## Fe0.733Ta0.267B [Cmcm], random alloy
r²SCAN results
E_mix: 114.6 meV atom⁻¹
symmetric Margules parameter W: 1.172 eV per shared site
total spin moment per atom: 0.81 μB per atom
D_calc: 9.04 g/cm3
excess volume relative to Vegard's law: 4.0 %

## Ti0.25Mn0.75B2 [P6/mmm, No. 191], randomly substituted solid solution
r²SCAN results
E_mix: 42.3 meV atom⁻¹
symmetric Margules parameter W: 0.678 eV per shared site
D_calc: 5.11 g/cm3
excess volume relative to Vegard's law: 0.8 %

## Pb0.244Sr0.756Se [Fm-3m], random alloy
r2SCAN+rVV10 results
E_mix: 5.3 meV atom⁻¹
symmetric Margules parameter W: 0.057 eV per shared site
D_calc: 5.40 g/cm3
excess volume relative to Vegard's law: 0.2 %

## Sn0.762Pt0.238Se2 [P-3m1], random alloy
r2SCAN+rVV10 results
E_mix: -14.4 meV atom⁻¹
symmetric Margules parameter W: -0.238 eV per shared site
D_calc: 6.44 g/cm3
excess volume relative to Vegard's law: 1.2 %